Q: What does r2SCAN+U+rVV10 give for honeycomb layered Na₃Co₂SbO₆?
A: The density is 5.11 g/cm³ and the energy above competing phases is -51 meV/atom.

Q: What does r2SCAN+rVV10 give for MgNi₂Sb [Fm3̄m, #225]?
A: The density is 7.75 g/cm³, the energy above competing phases is 116 meV/atom, the cohesive energy is 3.82 eV/atom and the states at Fermi level is 0.38 per eV per atom.

Task: estimate the r2SCAN+rVV10 result for irarsite (IrAsS) [P2₁3, #198].
Answer: density 10.22 g/cm³, energy above competing phases 5 meV/atom and cohesive energy 5.29 eV/atom
Experimentally, IrAsS (pyrite type, Pa-3) has a density of 10.23 g/cm³ (298 K, X-ray density).

Task: estimate the r2SCAN result for CaPr2Cu4P4 [C2/m].
Answer: density 5.63 g/cm³, energy above competing phases 105 meV/atom and states at Fermi level 0.07 per eV per atom

Task: estimate the r2SCAN result for Mn₂CoGe [Imm2, #44].
Answer: density 7.65 g/cm³, energy above competing phases 92 meV/atom, cohesive energy 3.90 eV/atom and states at Fermi level 0.56 per eV per atom

Q: What does r2SCAN give for Al3CrO6 [R3]?
A: The density is 4.32 g/cm³, the energy above competing phases is 21 meV/atom and the cohesive energy is 6.20 eV/atom.

Task: estimate the r2SCAN+U result for strontium iron molybdate [I4/m, #87].
Answer: density 5.71 g/cm³, energy above competing phases 6 meV/atom and states at Fermi level 0.10 per eV per atom
Measurements on it find a density of 5714 kg/m³ (tetragonal double perovskite).

Q: What does r2SCAN+rVV10 give for Te2Se [P63mc]?
A: The density is 6.07 g/cm³, the energy above competing phases is 56 meV/atom and the cohesive energy is 2.53 eV/atom.

Task: estimate the r2SCAN result for spinel manganese thiochromite [Fd3̄m, #227].
Answer: density 3.69 g/cm³, energy above competing phases -27 meV/atom and cohesive energy 4.25 eV/atom

Task: estimate the r2SCAN result for Mg₅VN₅ [Pbcm, #57].
Answer: density 3.21 g/cm³, energy above competing phases 23 meV/atom and cohesive energy 4.41 eV/atom

Q: What does r2SCAN give for magnesium silicofluoride [R3̄, #148]?
A: The density is 3.08 g/cm³, the energy above competing phases is -60 meV/atom and the cohesive energy is 5.07 eV/atom.

Q: What does r2SCAN give for NiPd₃Si₄ [P2₁/m, #11]?
A: The density is 7.22 g/cm³, the energy above competing phases is 37 meV/atom, the cohesive energy is 4.93 eV/atom and the states at Fermi level is 0.26 per eV per atom.